Computed values

4H-SiC, Mn on C's site, 4H polytype, quasi-cubic (k) C site, charge +1, 2 unpaired electrons, Mn relaxed off the site, like an interstitial beside a vacancy, no free-carrier scattering, 1e20 defects/cm³, averaged over directions by HSE06 (partly with r2SCAN force constants) + T-matrix and Boltzmann transport (remark: the same calculation in r2SCAN missed its lab check on dopants that give free carriers; the defect's scattering is probably a little low; leaves out scattering by the defect's spin or reorientation; from a small supercell, whose images affect the defect strongly) → lattice thermal conductivity κ_L at 300 K for a boundary mean free path of 20 nm 22.2 W/(m·K), lattice thermal conductivity κ_L at 300 K for a boundary mean free path of 100 nm 41.6 W/(m·K), lattice thermal conductivity κ_L at 300 K for a boundary mean free path of 1000 nm 68.9 W/(m·K)